DFT results

With r2SCAN meta-GGA, we obtain for a neutral Si vacancy (site 2 of 5) in CSi7 (Amm2) (32-atom cell, C-rich) (remark: doubtful: it includes the strain energy of another functional's geometry) a defect formation energy of 2.41 eV.
With MACE-MPA-0 (machine-learned potential), we obtain for a neutral gallium-site vacancy in CuAu-ordered GaAs0.5Sb0.5 (P-4m2, no. 115) (pure-element reservoirs, 32-atom supercell) a defect formation energy of 1.42 eV.
With PET-MAD-S 1.6 (machine-learned potential), we obtain for a neutral oxygen-site vacancy (site 2 of 6) in β′-molybdic oxide (Mo-rich environment, 32 atoms per supercell) a defect formation energy of 0.59 eV.
With DFT (PBEsol), we obtain for a neutral O interstitial in GaAl2N3 (Cm) (36-atom cell, from the pure elements) a defect formation energy of 1.17 eV.
Calculations on a neutral Ga-on-P antisite in Ga4As3P (P-43m) (32-atom cell, from the pure elements) with PW91 yield a defect formation energy of 2.17 eV.
With DFT-LDA, we obtain for neutral indium on the antimony site in trigonal Ni2CuInSb (P3m1, no. 156) (pure-element reservoirs, 30-atom supercell) (remark: doubtful: it includes the strain energy of another functional's geometry) a defect formation energy of 0.08 eV.
Calculations on a neutral Si vacancy (site 1 of 4) in W3MoSi8 (P2/m) (24-atom cell, from the pure elements) with DFT (PBE) (remark: doubtful: it includes the strain energy of another functional's geometry) yield a defect formation energy of 2.58 eV.
With DFT (PBE), we obtain for a neutral silicon self-interstitial in monoclinic ZrSi2N4 (Pm, no. 6) (pure-element reservoirs, 28-atom supercell) (remark: doubtful) a defect formation energy of 0.27 eV.
With PBE+D3(BJ), we obtain for a neutral S vacancy (site 1 of 3) in Zr2S3Te (P3m1) (24-atom cell, from the pure elements) a defect formation energy of 4.01 eV.
With SevenNet-0 (machine-learned potential), we obtain for a neutral carbon-site vacancy (site 3 of 4) in rhombohedral SnSi5C6 (R3, no. 146) (pure-element reservoirs, 24-atom supercell) a defect formation energy of 2.62 eV.
With SevenNet-l3i5 (machine-learned potential), we obtain for a neutral oxygen-site vacancy (site 5 of 5) in monoclinic silicon dioxide (SiO2) (C2, no. 5) (O-rich environment, 36 atoms per supercell) a defect formation energy of 5.95 eV.
With r2SCAN meta-GGA, we obtain for a neutral Fe vacancy in marcasite FeS2 (Pnnm) (48-atom cell, Fe-rich) a defect formation energy of 2.96 eV.
With rev-vdW-DF2, we obtain for neutral sulfur on the selenium site (next to 3 Ti) in trigonal TiMoS2Se2 (P3m1, no. 156) (pure-element reservoirs, 24-atom supercell) (remark: doubtful: it includes the strain energy of another functional's geometry) a defect formation energy of -0.49 eV.
With r2SCAN+rVV10, we obtain for neutral phosphorus on the chromium site in monoclinic chromium phosphorus tetrasulfide (CrPS4) (C2/m, no. 12) (pure-element reservoirs, 36-atom supercell) a defect formation energy of 3.18 eV.
Calculations on a neutral nitrogen-site vacancy (site 2 of 2) in beta-trisilicon tetranitride (N-rich environment, 42 atoms per supercell) with r2SCAN+rVV10 yield a defect formation energy of 6.38 eV.
Calculations on a neutral O interstitial in wurtzite MgO (P63mc) (36-atom cell, Mg-rich) with DFT (PBEsol) (remark: doubtful: it includes the strain energy of another functional's geometry) yield a defect formation energy of 6.61 eV.
Calculations on a neutral lead-site vacancy in tetragonal lead titanium oxide (PbTiO3) (P4mm, no. 99) (pure-element reservoirs, 30-atom supercell) with DFT (PBE) (remark: doubtful: it includes the strain energy of another functional's geometry) yield a defect formation energy of 3.63 eV.
Calculations on neutral nickel on the sulfur site in tetragonal trinickel tetrasulfide (Ni3S4) (I41/amd, no. 141) (S-rich environment, 28 atoms per supercell) with SevenNet-0 (machine-learned potential) yield a defect formation energy of 2.52 eV.
With PET-OMat-S (machine-learned potential), we obtain for a neutral hafnium-site vacancy (site 3 of 3) in monoclinic Hf3Zr2C2N3 (Cm, no. 8) (pure-element reservoirs, 30-atom supercell) a defect formation energy of 4.17 eV.
Calculations on a neutral Ti interstitial in Ti3MoN2 (Imm2) (under -3% of biaxial strain in the (001) plane ({001} on the underlying tetragonal axes), 30-atom cell, from the pure elements) with PET-MAD-S 1.6 (machine-learned potential) yield a defect formation energy of 3.95 eV.
With r2SCAN meta-GGA, we obtain for a neutral Sc-on-Al antisite (site 2 of 2) in Sc3InAl2N6 (C2) (36-atom cell, from the pure elements) a defect formation energy of -1.61 eV.
Calculations on a neutral indium-site vacancy in orthorhombic InAlAsP (Pmm2, no. 25) (pure-element reservoirs, 32-atom supercell) with PW91 (remark: doubtful: it includes the strain energy of another functional's geometry) yield a defect formation energy of 3.27 eV.
With DFT (PBEsol), we obtain for a neutral selenium-site vacancy (next to 3 Ti) in a sheet of Ti3SnSe8 (pure-element reservoirs, 36-atom supercell) a defect formation energy of 0.95 eV.
Calculations on a neutral Mo-on-W antisite in WMoSi2 (P-6m2) (36-atom cell, from the pure elements) with DFT (PBE) yield a defect formation energy of -0.43 eV.